r2SCAN with semicore states run on amorphous oxide with a metal composition of In:Ga:Zn = 2:2:1, Ga atom (bonded to 5 O at 1.84 to 2.24 Å), undefected host, quenched structure no. 6 (remark: such values missed their lab check; a learned potential made the glass) finished: ⁷¹Ga quadrupole coupling constant (C_Q) = 17.4 MHz
RPBE//r2SCAN+rVV10 run on Si(111) terminated with one H per outermost Si atom, etch step (*Si)3SiH + HF(g) + H2O(g) → (*Si)2SiHF + *SiH + H2O(g) (HF breaking the Si-Si back bond, with H2O as the proton's relay), 1.15 nm² slab cell (remark: not checked against measurements) finished: E_ads of both molecules together before reaction (negative if bound) = -0.19 eV, ΔEr from isolated reactants to desorbed products = 0.17 eV, E(adsorbed products) − E(separated reactants) = 0.15 eV, E_des of the gaseous product = 0.02 eV
r2SCAN-D4//PBE0-D3(BJ) run on the gas-phase reaction Al(CH3CH(CH2)CH3)2I → Al(CH3CH(CH2)CH3)(CH3)I + CH3CHCH2 (remark: not checked against measurements) finished: enthalpy of reaction at 298 K = 80.1 kJ/mol
hybrid DFT (HSE06) run on alpha-quartz silica (space group P3_221), complex formed by fluorine at an interstitial site and a fluorine substitutional on oxygen, most stable geometry for each charge state (remark: the pair may not be bound; not checked against measurements) finished: CTL (0/-2) referenced to the valence band edge, cell volume changed hydrostatically by -1.5% = 7.088 eV, CTL (0/-2) referenced to the valence band edge, cell volume changed hydrostatically by +1.5% = 7.113 eV, defect level E(0/-2) − Ev, (001) biaxial strain of -2% = 7.060 eV, defect level E(0/-2) − Ev, (001) biaxial strain of +2% = 7.129 eV, (0/-2) charge transition level above the VBM at -1% strain under uniaxial stress along [100], most favorable defect orientation = 7.105 eV, (0/-2) charge transition level above the VBM at +1% strain under uniaxial stress along [100], most favorable defect orientation = 7.108 eV
LAK on r2SCAN geometries run on amorphous oxide with a metal composition of In:Ga:Zn = 1:2:1, In atom (neighbours O at 2.05, 2.13, 2.15, 2.17, 2.23 and 2.63 Å; nearest metal Ga at 3.12 Å; 3.2 Å from the defect) at interstitial H (charge 0; as H on metal; nearest metals Zn at 1.8 Å, Ga at 2.2 Å, In at 3.2 Å, In at 3.3 Å and Ga at 3.3 Å) (remark: a learned potential made the glass; the structure isn't a minimum in HSE06; this form is never the stable one in HSE06) finished: local s spin magnetization inside the PAW sphere = -0.001 electrons, spin-up minus spin-down p occupancy of the atom's PAW sphere = -0.001 electrons, l = 2 spin population in the atom's PAW augmentation sphere = 0.000 electrons
ωB97M-V//ωB97X-D3(BJ) run on the gas-phase dissociation Mo(OH)4⁺ → Mo(OH)3 + OH⁺ (remark: not checked against measurements) finished: dissociation energy at 0 K = 9.43 eV
RPBE ΔSCF on r2SCAN+rVV10 geometries run on bare Cu(100), C atom (bonded to 3 H and C) of intact adsorbed EtOH, coverage 0.99 per nm² (remark: not checked against measurements; the hole is probably overscreened in this small cell) finished: core-level C 1s binding-energy shift (relative to C bonded to 3 H and C in gaseous EtOH, after adding the adsorbate-free surface's work function) = -1.27 eV
PBEsol on r2SCAN geometries run on hexagonal Zr (zirconium) (space group P6_3/mmc), substitutional titanium (remark: not checked against measurements) finished: impurity formation energy of Ti with μ_Ti = E_bulk(Ti) = 0.19 eV
r2SCAN-D4/SMD//B3LYP-D4 with 12 explicit outer waters run on aqueous-phase deprotonation reaction [Cu(C3H4N2)(H2O)4]²⁺ → [Cu(C3H4N2)(OH)(H2O)3]⁺ + H⁺, ligand, in any protonation state: imidazole (remark: the same calculation in ωB97M-V/SMD missed its lab check; the method's mean absolute error on like measurements is 2.6 log units) finished: acid dissociation constant (pKa) at 25 °C = 3.5
ωB97M-V//ωB97X-D3(BJ) run on the gas-phase dissociation PdCp(allyl)⁻ (rearranged) → PdCp + allyl⁻ (remark: not checked against measurements; a structure keeps a stray imaginary mode) finished: dissociation energy at 0 K = 2.80 eV
scalar-relativistic PBE0 run on an isolated pair of neutral Li and Zn atoms, lowest electronic state found, relative to the separate atoms (remark: not checked against measurements) finished: interaction energy at a separation of 0.07 Å = 10996.0 eV, interaction energy at a separation of 0.1 Å = 6442.8 eV, interaction energy at a separation of 0.125 Å = 4499.1 eV, interaction energy at a separation of 0.15 Å = 3283.7 eV, interaction energy at a separation of 0.2 Å = 1883.5 eV, interaction energy at a separation of 0.25 Å = 1155.2 eV
RPBE//rev-vdW-DF2 run on hexagonal Rh7B3 (space group P6_3mc) (remark: not checked against measurements) finished: harmonic formation free energy at 200 °C = -0.286 eV/atom, harmonic formation free energy at 300 °C = -0.292 eV/atom, harmonic formation free energy at 400 °C = -0.297 eV/atom
ωB97M-V//ωB97X-D3(BJ) run on the gas-phase dissociative electron attachment e⁻ + Ti(NH2)4 → Ti(NH2)3⁻ + NH2 (remark: not checked against measurements; a ground state's spin is unsure; spin-contaminated) finished: Eth (thermochemical, 0 K) = 3.66 eV
scalar-relativistic MP2 run on an isolated pair of neutral Ni and Nb atoms, lowest electronic state found, head-on collision, by centre-of-mass energy (remark: not checked against measurements) finished: r_min(E = 1000 eV) = 0.601 Å, r_min(E = 3000 eV) = 0.4215 Å
B2GP-PLYP-D3(BJ)//ωB97X-D3(BJ) run on dissociative electron attachment to gas-phase SF4 yielding F⁻ and SF3 (remark: not checked against measurements) finished: Eth (thermochemical, 0 K) = 0.55 eV
LDA on r2SCAN+rVV10 geometries run on unsupported 6-cation-layer slab model of the brookite TiO2 (001) surface, NH3 adsorbed on both surfaces at 2 per 50 Å² each, indexed to lattice parameters 9.2, 5.4 and 5.1 Å (remark: not checked against measurements; sensitive to the arrangement of H) finished: absolute vacuum-level difference between the two surfaces = 0.01 eV